## dissociation of adsorbed SiH3Cl into adsorbed SiH3 and Cl on the Si-terminated C54-TiSi2(111) surface precovered with 4.4 CH3CH(CH3)O/nm², in-plane cell area 1.36 nm²
rev-vdW-DF2 results
remark: the layer has a lower arrangement that the search missed; the saddle has no imaginary mode on a rigid slab; the surface itself rearranges; counts from the reactant's rearranged layer; the top may be too high, as its layer is in a higher form than the reactant's; the search may have missed a lower arrangement of the layer; further bonds break past the saddle
Si-Cl separation at the saddle point for the dissociating bond: 2.77 Å
total net Bader charge of the adsorbed species in the TS geometry: -1.11 e
zero-point vibrational energy correction to the forward reaction barrier: -0.04 eV

## elementary step *Si2Cl6 → *SiCl2SiCl3 + *Cl on the Ni/Si-terminated (010) facet of NiSi in the cell setting with b < a < c
rev-vdW-DF2 results
remark: DFT didn't follow the whole path
Si-Cl separation at the saddle point for the dissociating bond: 2.12 Å
modulus of the imaginary harmonic frequency of the transition structure on a rigid slab: 75 cm^-1
total net Bader charge of the adsorbed species in the TS geometry: -0.27 e
zero-point vibrational energy correction to the forward reaction barrier: -0.02 eV